Computed values

Calculations on Pd$_3$Mg [Cmmm] (-3.6% uniaxial strain along [001], other dimensions held) with GGA-PBE yield an avg. NN distance r$_{NN}$ of 2.735 angstrom, a minimum first-shell coordination distance d$_{min}$ of Mg of 2.735 angstrom and a distance from magnesium to the furthest atom in its first coordination sphere of 2.870 angstrom.
With HSE06@PBE, we obtain for Al$_4$TeSe$_2$S [P3] (+2% biaxial strain in the (0001) plane, other dimensions held) a calculated direct band gap of 1.894 eV.
Calculations on Li$_2$ClF [P4/mmm] with GGA-PBE yield an elastic constant C$_{33}$ of 79.74 GPa, an elastic constant C$_{44}$ of 29.44 GPa, a Hill-averaged Poisson ratio of 0.235, a longitudinal acoustic velocity (polycrystalline average) of 5.972 km/s, a transverse acoustic velocity v$_T$ in polycrystalline form of 3.512 km/s and a θ$_D$ from elastic constants of 490.4 K.
With GGA-PBE, we obtain for Y2ScAlN4 [R3m] (+4.5% shear strain between [1-100] and [11-20]) a calculated energy gap of 0.18 eV.
Calculations on GaB$_5$N$_6$ [P-62m] (-2.4% biaxial strain in the (11-20) plane) with r²SCAN+D3(BJ) yield a strain component in the direction normal to (11-20) of 0.762 %.
Calculations on Zr$_5$SrBa$_4$O$_{15}$ [Cmmm] (+0.75% biaxial strain in the (001) plane) with rigid-ion Morse (force field) yield an energy relative to the unstrained structure of 2.148 meV/atom and a mean in-plane normal stress in the tension-positive convention of 3.050 GPa.
Calculations on MgZn2O3 [P63mc] with GGA-PBEsol yield a mass density of 4.746 g/cm³, an avg. NN distance r$_{NN}$ of 1.972 angstrom, a cell length a of 3.255 angstrom and a c of 15.49 angstrom.
Calculations on ScP (scandium monophosphide) [Fm-3m] (on the lattice of ScAs) with GGA-PBEsol yield an electronic DOS in a window of about ±0.2 eV centered on the Fermi energy of 0.130 states/eV per atom.